Simulation summary

With DFT-r2SCAN, we obtain for a Zn atom (bonded to 5 O; 3.77 Å from the defect) at an O vacancy (charge 0; the missing O was bonded to 3 In; nearest metals In at 1.8 Å, In at 1.9 Å, In at 2.2 Å, Zn at 3.4 Å and Zn at 3.5 Å) in amorphous In-Zn-O with In:Zn = 5:1 (remark: not checked against measurements; a learned potential made the glass; it may ionize in a larger cell; includes a lasting rearrangement of the glass; with the core hole its sign may differ) an initial-state Zn 1s binding-energy shift (relative to its element's mean in the defect-free film) of -0.17 eV and an initial-state Zn 1s binding-energy shift (relative to the same atom without the defect) of 0.02 eV.
With HSE06 ΔSCF on r2SCAN+rVV10 geometries, we obtain for a surface O atom (bonded to Ta, and to Ta of the adsorbate; 2.1 Å below the adsorbate-free surface's top heavy atom) beside the adsorbed product of the step O-H* + O-Ta(NtBu)(NEt2)2* → (O)2Ta(NtBu)(NEt2)* + HNEt2 (earlier: Ta(NtBu)(NEt2)3 binds at O-H and loses NEt2 as HNEt2) on amorphous Ta₂O₅ surface at a coverage of 4.7 OH per nm² (coverage 0.79 per nm²) (remark: its lab check passed, but had no case like this; one small patch, and a learned potential made the glass; the surface is metastable, as it has a lower form; the product may have lower forms) a core-level O 1s binding energy (from the vacuum level of the adsorbate-free surface, calibrated to one measured line) of 534.44 eV and a core-level O 1s binding-energy shift (relative to the substrate's own line) of -0.87 eV.
Calculations on gallium-site beryllium complexed with gallium-site beryllium in α-GaN (charge -1, spin 1/2, about Cs symmetry, nucleus: N with 1 Be at 1.83 Å and 3 Ga at 1.93 Å, 2.76 Å from the atom with the most spin) with DFT-HSE06 yield a net p spin on the atom (in its PAW sphere) of 0.042 electrons.
Calculations on a Ga atom (bonded to 5 O at 1.84 to 2.02 Å) in amorphous In-Ga-O with In:Ga = 1:1 (defect-free, quenched sample 5) with HSE06 on r2SCAN geometries (remark: such values missed their lab check; a learned potential made the glass; the sign means little, as η is near 1) yield a quadrupole coupling C_Q of ⁷¹Ga of -9.2 MHz.
With r2SCAN+rVV10, we obtain for a free-standing (100) film of 6 cation layers cut from polar orthorhombic (Pca21) HfO2 (polar axis c, 1×2 cell, bare, doped with 2 Gd for Hf and 1 O vacancy per 51 Å² cell, dopants in the second cation layer) (remark: not checked against measurements) a mean change on doping in the bond vectors of cation layer 1 (counted from the face near the dopants) of 0.41 Å, a mean change on doping in the bond vectors of cation layer 2 (counted from the face near the dopants) of 0.34 Å, a mean change on doping in the bond vectors of cation layer 3 (counted from the face near the dopants) of 0.12 Å, a mean change on doping in the bond vectors of cation layer 4 (counted from the face near the dopants) of 0.03 Å, a mean change on doping in the bond vectors of cation layer 5 (counted from the face near the dopants) of 0.01 Å and a mean change on doping in the bond vectors of cation layer 6 (counted from the face near the dopants) of 0.00 Å.
With DFT-r2SCAN, we obtain for the nitrogen-vacancy–fluorine complex near the interface of Si₃N₄-capped polar Al₀.₂₅Ga₀.₇₅N (3.9 Å into the Al0.25Ga0.75N from interface 1, the metal face, (0001), of Al0.25Ga0.75N against Si3N4) (remark: one site in one model; not checked against measurements) a binding energy (positive if bound) relative to interstitial F 6.0 Å into the Al0.25Ga0.75N (Fermi level at the VBM of Al0.25Ga0.75N) of 6.22 eV, a binding energy (positive if bound) relative to interstitial F 6.0 Å into the Al0.25Ga0.75N (Fermi level at mid-gap of Al0.25Ga0.75N) of 3.47 eV and a binding energy (positive if bound) relative to interstitial F 6.0 Å into the Al0.25Ga0.75N (Fermi level at the CBM of Al0.25Ga0.75N) of 1.47 eV.
With rev-vdW-DF2, we obtain for Co(CH₂CHCH₂)(CO)₃* → Co(CH₂CHCH₂)(CO)₂* + CO* over CoSi(100) terminated by Co and Si, CH₂CHCH₂ precoverage 2.6 nm⁻² (1.56 nm² cell) (remark: this method missed its lab check on clean surfaces' barriers; the barrier may be too high, as the path starts above the reactants' lowest state; the clean surface's value is doubtful) an energy of the transition state less that on the clean surface, both relative to the gas of 1.00 eV.
With r2SCAN-D4//ωB97X-D3(BJ), we obtain for the pre-reaction complex of the gas-phase protolysis PtF₆ + H₂O₂ → Pt(OOH)F₅ + HF (triplet) (remark: not checked against measurements; strong spin-orbit coupling is left out) an enthalpy at 298 K relative to the separated reactants of -180.4 kJ/mol.